First-principles data

HSE06 gives NaAgAl2S4 (Pc) a calculated minimum vertical gap between the valence and conduction bands of 3.94 eV.